lithium nickel oxide LiNiO2 (C2/m) by r2SCAN+U => volume per atom 8.4 Å3/atom
Zr3Os (P4/mmm) by r2SCAN => E_form -0.27 eV per atom
intermetallic KNa2Bi (Fm-3m) by HSE06 => theoretical E_g^dir 0.53 eV
lutetium molybdenum oxide Lu2MoO6 (C2/c) by r2SCAN => ρ_calc 8.21 g/cc, energy relative to competing phases -31 meV/atom, energy of cohesion 6.65 eV per atom
CaZrS2 (R-3m) by r2SCAN => solar absorptivity of a planar surface 43 %, localised surface plasmon Q factor (−ε_1/ε_2) for 633 nm light 0.15, reflectance (633 nm) 55 %, daylight transmittance at a film thickness of 10 nm 46 %, polarization contrast in reflectance at 633 nm 8 points, intermediate-to-maximum principal plasma frequency ratio 1
rhodium copper antimonide Rh2CuSb (Fm-3m) by r2SCAN+rVV10 => ρ_calc 11.22 g/cc, energy relative to competing phases 22 meV/atom, energy of cohesion 4.95 eV per atom, N(E_F) 0.67 per eV per atom
defect chalcopyrite ZnIn2Te4 by HSE06 => theoretical E_g^dir 1.69 eV; vs expt.: smallest direct gap = 1.87 eV (reflectivity)
hexagonal BiPO4 (P3121) by r2SCAN => maximum electromechanical coupling coefficient k_t² 9.2 %, largest d_33 over all crystal orientations 20.5 pC/N, maximum longitudinal piezoelectric constant e_33 1.45 C/m², highest e31,f of a substrate-clamped film 1.93 C/m², largest g_33 over all crystal orientations 82.2 mV m/N, highest thin-film figure of merit for energy harvesting (e31,f²/ε) 17.8 GPa